| formula | symmetry | system | functional | ⟨d_NN⟩ [Å] | ⟨d_NN⟩ (Hf site, 3-fold coordination) [Å] |
|---|---|---|---|---|---|
| HfNbC (hafnium niobium carbide) | R3m, rhombohedral | lattice parameters set to TiNbC values | PBEsol | 2.142 | 2.190 |